{"formula": "amorphous InGaZnO4 (cooled at 3 K/ps)", "case": "Ga atom (bonded to 5 O; 3.49 Å from the defect) at an O vacancy holding one H (charge -1; as H on metal; the missing O was bonded to 3 In; nearest metals In at 1.9 Å, In at 1.9 Å, In at 2.0 Å, Zn at 2.9 Å and Ga at 3.5 Å)", "xc": "r2SCAN", "remark": "such values missed their lab check; a learned potential made the glass; metals trap two of the electrons, and in HSE06 such forms are almost never as stable as charge +1; includes a lasting rearrangement of the glass", "C_Q (e²qQ/h) of ⁷¹Ga [MHz]": -21.1, "EFG asymmetry parameter η": 0.69}
{"formula": "amorphous Ga2O3 (a-Ga2O3)", "case": "Ga atom (bonded to 5 O; 3.45 Å from the defect) at an O vacancy holding two H (charge +2; as one H on metal and a hydroxyl; the missing O was bonded to 3 Ga; nearest metals Ga at 1.8 Å, Ga at 1.9 Å, Ga at 2.4 Å, Ga at 3.1 Å and Ga at 3.5 Å)", "xc": "LAK on r²SCAN geometries", "remark": "such values missed their lab check; a learned potential made the glass; the sign means little, as η is near 1", "C_Q (e²qQ/h) of ⁷¹Ga [MHz]": -16.1}